1. vacancy-compensated K-doped Hf₀.₅Zr₀.₅O₂ (monoclinic, P21/c) with 6.25% K on cation sites and 4.69% vacancies on O sites, zero pressure, one Hf₁₅Zr₁₅K₂O₆₁ SQS: r2SCAN+rVV10 (remark: not checked against measurements) tr(ε∞)/3 4.57